Simulation summary

| Compound | System | Method | Remark | Result |
|---|---|---|---|---|
| amorphous Ga2O3 | O atom (bonded to 3 Ga; 2.87 Å from the defect) at an O vacancy holding two H (charge 0; as two H on metals; the missing O was bonded to 3 Ga; nearest metals Ga at 1.7 Å, Ga at 2.1 Å, Ga at 2.9 Å, Ga at 3.2 Å and Ga at 3.5 Å) | LAK on r2SCAN geometries | such values missed their lab check; a learned potential made the glass | NQCC C_Q for ¹⁷O 6.04 MHz |
| tetragonal GeO₂ | Rh atom occupying a Ge lattice site (Rh_Ge), N↑ − N↓ equivalent to 2 μB at q = +1 and 1 μB at q = 0 | DFT-r2SCAN | such values missed their lab check | emission bandwidth at 0 K for electron capture by a center of charge +1 0.52 eV |
| an O vacancy near the interface of amorphous HfO2 on monolayer WSe2 | 2.5 Å into the amorphous HfO2 from interface 1, at a site bonded to 3 Hf | HSE06+D3(BJ) | one site in one model | spin-only total magnetic moment of the supercell, charge state +1 1 μ_B; R_min(Hf-Hf) across the vacancy (charge +1) 3.26 Å; max. Hirshfeld spin per atom (Hf, q = +1) 0.32 μ_B |
| Mg substituting for Al at the Σ5 (310)[001] symmetric tilt grain boundary in θ-CuAl2 | 2.2 solute atoms per nm² | LAK + Landauer transport | the same calculation in r2SCAN missed its lab check on pure metals' clean boundaries; may include another fault beside the boundary; may not be converged | excess specific resistance relative to the clean boundary 0.093 fΩ m²; resistance-area product 0.617 fΩ m²; mean electron reflectivity 35.9 %; Landauer conductance per unit area 0.5822 ×10¹⁵ S/m² |
| amorphous ZrF₄ | reaction Zr* + 4 F* + 4 CH4(g) → Zr vacancy + Zr(CH3)4(g) + 4 HF(g) at a top Zr atom (originally bonded to 6 F), 1.39 nm² surface cell | RPBE//r2SCAN+rVV10 | r2SCAN+rVV10 missed its lab check on which materials etch; one site of one small amorphous model | ΔE_overall per atom removed 11.11 eV |
| amorphous In-Zn oxide (In:Zn = 1:3) | Zn atom (bonded to 5 O; to 4 O without the defect; 2.28 Å from the defect) at an O vacancy (charge +2; the missing O was bonded to 3 In and 1 Zn; nearest metals In at 2.0 Å, Zn at 2.3 Å, In at 2.4 Å, In at 2.7 Å and In at 3.5 Å) | HSE06 on r2SCAN geometries | such values missed their lab check; a learned potential made the glass; includes a lasting rearrangement of the glass | QCC C_Q for Zn-67 10.9 MHz |
| 4H-SiC | pair made of a Mg atom occupying a Si lattice site and a Sc atom occupying a Si lattice site (Mg_Si–Sc_Si), 4H polytype, charge -1, spin 1, on the hexagonal site of Si and the quasi-cubic site of Si, about C1 symmetry, nucleus: Mg with 4 C at 2.06 to 2.14 Å, part of the defect, 2.09 Å from the atom with the most spin | r2SCAN on HSE06 geometries | the ground state is unsure; the isotropic part lacks core polarization | ²⁵Mg isotropic hyperfine coupling constant 4.10 MHz; anisotropic ²⁵Mg hyperfine coupling constant b (A∥ = a + 2b) -1.49 MHz |
| pristine monoclinic HfO₂(001) | C atom (bonded to 3 H and C; one of 4 alike) of intact adsorbed Si(OEt)4, 0.95 nm⁻² coverage | r2SCAN ΔSCF on r2SCAN+rVV10 geometries | not checked against measurements; the surface is metastable, as it has a lower form; partly dissociated, with a bond stretched by over 18%; at best metastable, as a reacted form is lower | C 1s BE shift relative to C bonded to 3 H and C in isolated gas-phase Si(OEt)4 0.00 eV; initial-state part of the C 1s shift (relative to C bonded to 3 H and C in gaseous Si(OEt)4) 0.89 eV; final-state (screening) part of the C 1s shift (relative to C bonded to 3 H and C in gaseous Si(OEt)4) -0.89 eV |